Calculated properties

(010) ThZrTiO6 surface (space group Cm), 5.8 Å film by HSE06 => γ_surf 1.03 J/m2
(110) HgZnSSe surface (space group P2221), 12.2 Å film by PBEsol => γ_surf 0.27 J/m2
(11-20) AgAl7 surface (space group R-3m), 4.3 Å film by r2SCAN => γ_surf 1.05 J/m2
(110) Sc4Pd5Ag surface (space group P4/mmm), 7.0 Å film by rev-vdW-DF2 (remark: doubtful: it includes the strain energy of another functional's geometry) => γ_surf 1.40 J/m2
Ta3Mn (space group P4/mmm), (110) surface, 6.6 Å film by BEEF-vdW (remark: doubtful: it includes the strain energy of another functional's geometry) => γ_surf 2.87 J/m2
Ga4GeSb2Te (space group I-42m), (100) surface, 15.1 Å film by r2SCAN+SOC (remark: doubtful: it includes the strain energy of another functional's geometry) => γ_surf 0.81 J/m2
(110) Mg4ZnSn3 surface (space group P4/mmm), 4.5 Å film by PBEsol => γ_surf 0.64 J/m2
BaPd2Au (space group R-3m), (11-20) surface, 6.9 Å film by r2SCAN => γ_surf 0.95 J/m2
Ti2Fe (space group I4/mmm), (101) surface, 8.4 Å film by PBEsol => γ_surf 2.48 J/m2
(101) Ti4VGe3 surface (space group I4/mcm), 8.8 Å film by PET-OMAD-S (machine-learned potential) => γ_surf 1.98 J/m2
KICl2 (space group C2/c), (001) surface, 17.3 Å film by r2SCAN => γ_surf 0.08 J/m2
(11-20) MgPbSe2 surface (space group R3m), 12.0 Å film by r2SCAN => γ_surf 0.36 J/m2
(100) Ti2RuCoSi2 surface (space group Pmn21), 7.6 Å film by PBEsol => γ_surf 2.72 J/m2
Cs2TiF6 (cesium hexafluorotitanate(IV)) (space group Fm-3m), (110) facet, 9.5 Å film by HSE06 => γ_surf 0.12 J/m2
CuGeO3 (space group P21/c), (010) surface, 10.1 Å film by r2SCAN+D3(BJ) => γ_surf 1.56 J/m2
(100) FeNi6 surface (space group I4/mmm), 3.7 Å film by MACE-MPA-0 (machine-learned potential) => γ_surf 2.39 J/m2